{"compound": "bare Mo(110)", "system": "surface Mo atom (bonded to H and 10 Mo, and to C of the adsorbate; level with the adsorbate-free surface's top heavy atom) beside the adsorbed product of the step Et* → CH2=CH2* + H* (earlier: Et is adsorbed alone), coverage 0.89 per nm²", "method": "r2SCAN+rVV10", "remark": "the product may have lower forms", "bond distance R(Mo–H) [angstrom]": 2.04, "shortest Mo–Mo bond length [angstrom]": 2.65, "length of the longest molybdenum–molybdenum bond [angstrom]": 3.15, "substrate–adsorbate bond distance d(Mo–C) [angstrom]": 2.38}